Calculated properties

GaCuHf2 [Amm2]
functional: r2SCAN
heat of formation: -0.35 eV per atom

Ga6Co5 [Immm]
functional: r2SCAN
heat of formation: -0.18 eV per atom

Tl3MnHf2Se6 [C2/m]
functional: r2SCAN+rVV10
heat of formation: -1.03 eV per atom

As8Se3 [R-3m]
functional: r2SCAN+rVV10
heat of formation: -0.04 eV per atom

TaSbSe4 [C2/m]
functional: r2SCAN+rVV10
heat of formation: -0.59 eV per atom

Ga2Nb3TiN2 [P3m1]
functional: r2SCAN
heat of formation: -0.94 eV per atom

InCu6Pd12 [R-3]
functional: r2SCAN
heat of formation: -0.16 eV per atom

KPtAgH6 [P312]
functional: r2SCAN
heat of formation: -0.20 eV per atom

MgRu4Sn6 [I-42m]
functional: r2SCAN
heat of formation: -0.13 eV per atom

GeTe [R-3m]
functional: r2SCAN+rVV10
heat of formation: -0.07 eV per atom
experiment: GeTe (R3m): formation enthalpy -33.4 kJ/mol (298 K)

TlRbFr2Br6 [Fm-3m]
functional: r2SCAN+rVV10
heat of formation: -1.45 eV per atom

ordered RuGe0.5Si0.5 [Fm-3m]
functional: r2SCAN
heat of formation: -0.41 eV per atom

IrLuSi [Pnma]
functional: r2SCAN
heat of formation: -1.18 eV per atom

C16H8Cl2Cu2N4O2 [P-1]
functional: r2SCAN+rVV10
heat of formation: -0.14 eV per atom

CrCuAgF6 [C2/c]
functional: r2SCAN+U
heat of formation: -2.21 eV per atom

BeDyCsSe3 [P21/m]
functional: r2SCAN+rVV10
heat of formation: -1.64 eV per atom